Computed values

Formula & Case & Functional & Remark & Core-level Zn 2p binding-energy shift (relative to its element's mean in the defect-free film) [eV] \\
\hline
am-InGaZnO$_{4}$ & Zn atom (neighbours O at 1.94, 1.96 and 2.08 Å; H at 1.58 Å; nearest metal Zn at 3.02 Å; 1.58 Å from the defect) at interstitial H (charge -1; as H on metal; nearest metals Zn at 1.6 Å, Zn at 1.7 Å, Zn at 3.0 Å, Ga at 3.1 Å and Zn at 3.2 Å) & LAK ΔSCF on r²SCAN geometries & not checked against measurements; a learned potential made the glass; usually not the lowest form at this charge; without the cell's charged background, about 0.2 eV higher per unit of positive charge & -0.30 \\